Computed values

corundum (aluminum oxide), carbon-magnesium pair (C$_{\mathrm{Al}}$–Mg$_{\mathrm{Al}}$), charge +3, spin 3/2, about C1 symmetry, nucleus: O with 3 Al at 1.86 to 2.00 Å, 2.77 Å from the atom with the most spin by PBEsol on HSE06 geometries (remark: the ground state is unsure) -> isotropic hyperfine parameter a for ¹⁷O -9.54 MHz, anisotropic ¹⁷O hyperfine coupling constant b (A∥ = a + 2b) -27.4 MHz, eQV_zz/h at the ¹⁷O nucleus -7.05 MHz, atomic spin population (Voronoi partitioning) 0.559 electrons
monoclinic hafnia [P2$_1$/c], magnesium-sulfur pair (Mg$_{\mathrm{Hf}}$–S$_{\mathrm{O}}$), charge -1, spin 1/2, on the O site with 3 Hf at a mean 2.08 Å, about C1 symmetry, nucleus: O with 2 Hf at 2.05 Å, 1 Mg at 2.21 Å and 1 S at 2.31 Å, 2.31 Å from the atom with the most spin by PBEsol on HSE06 geometries (remark: this charge is never the stable one) -> isotropic hyperfine parameter a for ¹⁷O -53.4 MHz, anisotropic ¹⁷O hyperfine coupling constant b (A∥ = a + 2b) -48.0 MHz, eQV_zz/h at the ¹⁷O nucleus -4.24 MHz, atomic spin population (Voronoi partitioning) 0.305 electrons
monoclinic zirconium dioxide, strontium-tantalum pair (Sr$_{\mathrm{Zr}}$–Ta$_{\mathrm{Zr}}$), charge -2, spin 1/2, about C1 symmetry, nucleus: O with 1 Ta at 1.95 Å, 1 Zr at 1.98 Å and 1 Sr at 2.29 Å, 1.95 Å from the atom with the most spin by r2SCAN on HSE06 geometries (remark: in a test radical the isotropic part was over 25% off the all-electron value) -> isotropic hyperfine parameter a for ¹⁷O 0.72 MHz, anisotropic ¹⁷O hyperfine coupling constant b (A∥ = a + 2b) -1.51 MHz
β-gallium(III) oxide, magnesium-gallium pair (Mg$_{\mathrm{Ga}}$–Ga$_{\mathrm{i}}$), charge +1, spin 1/2, on the Ga site with 6 O at a mean 2.00 Å, about C1 symmetry, nucleus: O with 4 Ga at 1.90 to 2.11 Å, 1.91 Å from the atom with the most spin by hybrid DFT (HSE06) (remark: this charge is never the stable one) -> isotropic hyperfine parameter a for ¹⁷O -78.4 MHz, anisotropic ¹⁷O hyperfine coupling constant b (A∥ = a + 2b) -9.72 MHz, eQV_zz/h at the ¹⁷O nucleus 1.87 MHz, EFG asymmetry parameter η 0.65, atomic spin population (Voronoi partitioning) 0.065 electrons, integrated s spin density inside the atomic PAW sphere 0.009 electrons